Within r²SCAN+rVV10, AlSiSe (space group No. 166) (at 600 K) is found to have a median phonon MFP for thermal transport of 48 nm, a median speed of heat-carrying phonons of 2.9 km/s and a median lifetime of heat-carrying phonons of 16 ps.
Within HSE06 + SOC, holes in CsNbN2 (space group Fd-3m) is found to have a maximum power factor per unit relaxation time (PF/τ) at 300 K of 37 ×10¹⁰ W/(m K² s), a maximum power factor per unit relaxation time (PF/τ) at 600 K of 60 ×10¹⁰ W/(m K² s) and a maximum power factor per unit relaxation time (PF/τ) at 900 K of 73 ×10¹⁰ W/(m K² s).
Within r²SCAN + SOC, free carriers (electrons) in Y2CF2 (space group No. 164) is found to have a Seebeck coefficient at 600 K and a carrier concentration of 1e+18 cm⁻³ of -633 uV/K, a Seebeck coefficient at 600 K and a carrier concentration of 1e+19 cm⁻³ of -435 uV/K, a Seebeck coefficient at 600 K and a carrier concentration of 1e+20 cm⁻³ of -242 uV/K and a Seebeck coefficient at 600 K and a carrier concentration of 1e+21 cm⁻³ of -88 uV/K.
Within HSE06 + SOC, hole-type charge carriers in Rb2S2 (space group No. 189) is found to have a Seebeck coefficient at 300 K and a carrier concentration of 1e+18 cm⁻³ of 726 uV/K, a Seebeck coefficient at 300 K and a carrier concentration of 1e+19 cm⁻³ of 529 uV/K, a Seebeck coefficient at 300 K and a carrier concentration of 1e+20 cm⁻³ of 336 uV/K and a Seebeck coefficient at 300 K and a carrier concentration of 1e+21 cm⁻³ of 167 uV/K.